Computed values

Task: estimate the r2SCAN result for Pb3 S2 Se4 Sn3 (P-3m1, trigonal).
Answer: lowest Γ-point phonon frequency excluding acoustic modes (imaginary reported as negative) -36.20 1/cm

Q: What does MACE-MPA-0 (machine-learned potential) give for Fe3 Ni6 Pd1 Pt2 (Pmm2, orthorhombic)?
A: The lowest Γ-point phonon frequency excluding acoustic modes (imaginary reported as negative) is 82.33 1/cm.

Task: estimate the PET-OMAD-S (machine-learned potential) result for beta′-CuZn (-1.5% biaxial strain in the (111) plane).
Answer: lowest Γ-point phonon frequency excluding acoustic modes (imaginary reported as negative) 200.0 1/cm

Q: What does PET-OMat-S (machine-learned potential) give for Ag6 Pd1 (R-3m, rhombohedral)?
A: The lowest Γ-point phonon frequency excluding acoustic modes (imaginary reported as negative) is 65.71 1/cm.

Q: What does PET-OMat-S (machine-learned potential) give for CdHgZn2Te4 (Cm)?
A: The lowest Γ-point phonon frequency excluding acoustic modes (imaginary reported as negative) is 22.46 1/cm.

Task: estimate the PET-MAD-S 1.6+D3(BJ) (machine-learned potential) result for MgBePbSiAs4 (C2).
Answer: lowest Γ-point phonon frequency excluding acoustic modes (imaginary reported as negative) 40.30 1/cm

Q: What does SevenNet-l3i5 (machine-learned potential) give for Cu2CaGeS2Te2 (P1)?
A: The lowest Γ-point phonon frequency excluding acoustic modes (imaginary reported as negative) is 58.22 1/cm.

Task: estimate the PET-OMat-S (machine-learned potential) result for Al8 As3 P5 (Amm2, orthorhombic).
Answer: lowest Γ-point phonon frequency excluding acoustic modes (imaginary reported as negative) 77.28 1/cm

Q: What does SevenNet-l3i5 (machine-learned potential) give for Mg6 Se8 Ti1 (Fm-3m, cubic)?
A: The lowest Γ-point phonon frequency excluding acoustic modes (imaginary reported as negative) is 50.85 1/cm.

Task: estimate the PET-OMAD-S (machine-learned potential) result for Co2 Ru1 Ta1 (P4/mmm, tetragonal) (+2.4% uniaxial strain along [100]).
Answer: lowest Γ-point phonon frequency excluding acoustic modes (imaginary reported as negative) 144.9 1/cm

Q: What does EAM (force field) give for Ni5 Ti1 (F-43m, cubic)?
A: The lowest Γ-point phonon frequency excluding acoustic modes (imaginary reported as negative) is 29.05 1/cm.

Task: estimate the PBEsol result for C2 Ge2 Ti1 W3 (P3m1, trigonal).
Answer: lowest Γ-point phonon frequency excluding acoustic modes (imaginary reported as negative) 70.44 1/cm